monoclinic Ta3SnC4 in Pm by PBEsol -> volume 13.5 Å³ per atom
K4WO5 in I4, +1% biaxial strain in the (110) plane by HSE06 -> theoretical smallest direct gap 4.734 eV, energy relative to the unstrained cell -0.042 meV/atom, mean in-plane stress, positive in tension 0.060 GPa
orthorhombic Fe14AlSn in Cmmm, biaxial ε_∥ = -2%, (010) plane by PBEsol -> volume 11.3 Å³ per atom
Sn2ZrPbO6 in P4mm by SCAN -> volume 14.0 Å³ per atom
rhombohedral Y3MnFeSb3O14 in R-3m by PBEsol -> density of states within about 0.4 eV of the Fermi level 0.255 states/eV per atom, spin polarisation near the Fermi level -16.11 %, largest spin moment on one atom 4.382 μB
rhombohedral Pb3ZnTe4 in R-3m by HSE12 -> theoretical smallest direct gap 1.131 eV
triclinic In2PbS5 in P1, using the In2SnS5 cell parameters by HSE06 -> theoretical band gap 1.86 eV
trigonal Hf2TiNb3C2 in P3m1 by PBEsol -> volume 15.5 Å³ per atom